DFT results

RuCoNiAl$_3$ (space group P3m1, #156) by PBEsol+DMFT → largest local d moment surviving at long times in the paramagnet 0.202 Bohr magnetons, largest instantaneous d-shell magnetic moment 1.341 Bohr magnetons, quasiparticle mass enhancement 1/Z 1.316